Simulation summary

With DFT (LDA), we obtain for substitutional iodine on the selenium site in a sheet of GaSe (on 1 of 18 sublattice sites) (remark: doubtful) a work function φ of 4.18 eV.
Calculations on NbWMo2 (Cmmm) with DFT-PBEsol yield a near-Fermi-level density of states (DOS, window half-width ≈ 0.2 eV) of 0.449 states/eV per atom, an average Fermi velocity of 7.453 10⁵ m/s, a G_VRH of 118.0 GPa, a modulus of elasticity (Hill average) of 308.2 GPa, a polycrystalline Poisson's ratio ν (Hill average) of 0.305 and a polycrystalline P-wave velocity of 5.861 km s⁻¹.
Calculations on the (110) surface of KF (Fm-3m) (7.5 Å film) with PBE+D3(BJ) yield a computed minimum direct band gap of 4.677 eV. When bulk KF (rock-salt, Fm-3m) is measured, the band gap is 11.0 eV (approximate).
Calculations on a neutral chromium-on-lead antisite (5-fold site) in CrPb2O5 (C2/m) (32-atom supercell) with DFT-PBEsol (remark: doubtful: it relaxed to a cell whose proportions differ from the given one's by over 8%) yield a M_tot per cell of 4 μ_B and a maximum site-projected spin moment of 2.310 μ_B.
With DFT-PBEsol, we obtain for a (001)-oriented ZrSnO4 surface (I41/amd) (d_slab = 3.4 Å) a specific surface energy of 1.44 J/m2.
Calculations on a neutral Ti vacancy in a sheet of SnMgTiTe4 (28-atom cell) with DFT-PBE (remark: doubtful) yield a work function φ of 5.04 eV.
With r2SCAN+rVV10, we obtain for the (001) surface of LaMnSi2 (Cmcm) (4.0 Å film) a near-Fermi-level density of states (DOS, window half-width ≈ 0.2 eV) of 0.464 states/eV per atom, a spin polarization ratio near the Fermi energy of -12.78 % and a maximum site-projected spin moment of 3.385 μ_B.
With MACE-MPA-0 (machine-learned potential), we obtain for a neutral sodium self-interstitial in ordered K0.2Na0.8Cl (C2/m) (30-atom cell, chemical potentials of the pure elements) a defect formation enthalpy ΔH_f of 0.70 eV.
With PET-OMAD-S (machine-learned potential), we obtain for the neutral carbon vacancy (site 4 of 5) in Sn2Si4C5Ge (Cm) (36-atom cell, chemical potentials of the pure elements) a defect formation enthalpy ΔH_f of 1.92 eV.
Calculations on a neutral antimony-on-bismuth antisite (site 1 of 3) in a sheet of Bi3SbTe6 (20-atom supercell) with DFT-PBE yield an ionization potential (IP) of 5.25 eV.
Calculations on Bi4PO4Cl (C2/m) with SevenNet-l3i5 (machine-learned potential) yield a cell volume per atom of 19.5 Å³/atom.
With DFT-PBEsol, we obtain for wurtzite CdO (P63mc) (under -1% of biaxial strain in the (0001) plane) (remark: doubtful) a lattice parameter c of 5.781 Å.
Calculations on a neutral aluminum-on-antimony antisite in ordered AlP0.5Sb0.5 (P-4m2) (32-atom supercell) with DFT-PBEsol (remark: doubtful: the moment doesn't fit the electron count, so bands are partly filled on this k-mesh) yield a M_tot per cell of 1.556 μ_B and a maximum site-projected spin moment of 0.141 μ_B.
Calculations on neutral interstitial hydrogen in Ge3STe2 (Cm) (24-atom supercell) with SCAN yield a computed E_gap (HOMO-LUMO) of 0.000 eV.
Calculations on substitutional arsenic on the sulfur site (next to 1 Pt and 2 Sn) in a sheet of SnPt2S6 (on 1 of 18 sublattice sites) with DFT-PBEsol (remark: doubtful) yield a computed largest E_g near the Fermi energy of 0.887 eV and a computed E_gap (HOMO-LUMO) of 0.000 eV.
Calculations on a (001) film of AuAl (about 12 Å thick, with Sn for the outermost Al) with DFT-PBEsol yield a near-Fermi-level density of states (DOS, window half-width ≈ 0.2 eV) of 0.376 states/eV per atom.
Calculations on a (11-20)-oriented wurtzite ZnS surface (d_slab = 7.6 Å) with PBE+D3(BJ) yield an ionization potential (IP) of 6.22 eV. When ZnS (phase not stated) is measured, the ionisation energy is 7.5 eV (photothreshold).
Calculations on a 2D sheet of α-TiCl3 (R-3) (2 layers thick) with PBE+D3(BJ) yield a near-Fermi-level density of states (DOS, window half-width ≈ 0.2 eV) of 0.675 states/eV per atom, a spin polarization ratio near the Fermi energy of 99.98 % and a maximum site-projected spin moment of 0.835 μ_B.
Calculations on the (010) surface of MgSnO2 (P21/m) (3.6 Å film) with DFT-PBEsol yield a specific surface energy of 0.78 J/m2.
Calculations on a (010)-oriented TiNbSi4 surface (Amm2) (d_slab = 7.1 Å) with PET-OMat-S (machine-learned potential) yield a specific surface energy of 1.87 J/m2.
Calculations on a thin film exposing the (100) face of Ni2MnGa (~8 Å slab cut parallel to {110} of the tetragonal parent structure, with Re occupying the outermost Mn sites) with DFT-PBEsol yield a mean distance to the closest neighbouring atom of 2.465 Å, an out-of-plane distance between the outermost atoms of 5.899 Å and a nearest-neighbour separation between a substitutional atom and the host film of 2.478 Å.
With DFT-PBE, we obtain for a (100)-oriented BaYAs surface (I4/mmm) (d_slab = 6.7 Å) a mean distance to the closest neighbouring atom of 3.149 Å, a film thickness measured between the outermost atomic centers of 7.194 Å and a minimum nearest-neighbour distance of 2.836 Å.
With PET-MAD-S 1.6 (machine-learned potential), we obtain for a neutral silver self-interstitial in ordered KAgSe0.5Te0.5 (P4mm) (24-atom cell, chemical potentials of the pure elements) a defect formation enthalpy ΔH_f of 1.07 eV.
Calculations on a (110)-oriented Li2AuGa surface (F-43m) (d_slab = 4.4 Å) with DFT-PBEsol yield a work function φ of 3.21 eV.